Calculated properties

Formula	Case	Theory	Remark	Change in the ferromagnetic slab's spin moment on coating [μB per molecule]
clean Co(0001)	ordered monolayer of the thiol C11H24S (R-SH → RS* + ½ H2, R = undecyl), 3.81 molecules per nm², 1 per cell	rev-vdW-DF2	not checked against measurements; uncertain by about 0.2 μB	-0.6